Within HSE06@PBE, ZnCdGaAl₃O₈ (R3m) is found to have a theoretical largest gap near EF of 4.599 eV and a theoretical E_LUMO − E_HOMO of 4.599 eV. Substitutional In on the Sn site in Ag₂PbSnSe₄ (I4̄) (sublattice concentration 1/4) was studied in DFT (PBE), where its theoretical largest gap near EF equals 0.418 eV and its theoretical E_LUMO − E_HOMO equals 0.000 eV. In the lab, undoped S (Fddd) shows a band gap of 2.5 eV. A substitutional As atom in S (P3₂21) (sublattice concentration 1/27) was studied in PBE+D3(BJ), where its theoretical largest gap near EF equals 0.883 eV and its theoretical E_LUMO − E_HOMO equals 0.709 eV. SnC (P6₃mc) (+0.8% biaxial strain in the (0001) plane) was studied in HSE06 hybrid DFT, where its theoretical largest gap near EF equals 1.716 eV and its theoretical E_LUMO − E_HOMO equals 1.716 eV.